DFT results

## Ag₄PdNiSn₂ in P-4m2, #115
PET-OMat-S (machine-learned potential) results
remark: doubtful: it relaxed to a cell whose proportions differ from the given one's by over 8%
lowest zone-center optical phonon frequency (negative if imaginary): 39.57 cm⁻¹